Calculated properties

We ran PBE0 on ScCu2InO4 in C2/m (+2% biaxial strain in the (010) plane) and found that its calculated minimum direct band gap is 3.333 eV.